Calculated properties

compound	system	theory	remark	result
amorphous HfO2 with 6.7 OH per nm², carrying the product of O-H* + Ru(EtCp)(dmpd) → O-Ru(EtCp)* + Hdmpd	reaction Ru(EtCp)* + H2 → RuH(EtCp)* + H* (with that H on an atom that held the fragment), 1.19 nm² cell	r2SCAN+rVV10	not checked against measurements; one patch of a glass that a learned potential made; the reference surface relaxed to a lower form	ΔEr for forming the adsorbed products from the non-interacting reactants, with the surface annealed 0.37 eV
clean TiN(100)	WCl5 adsorbed on a full inhibitor layer of acetic acid (bound by AcOH → C2H3O2* + ½ H2; 5.6 per nm²), less one molecule per cell,, surface cell area 1.78 nm²	r2SCAN+rVV10	not checked against measurements	ΔE_ads for the molecularly adsorbed state (negative = stable) -2.83 eV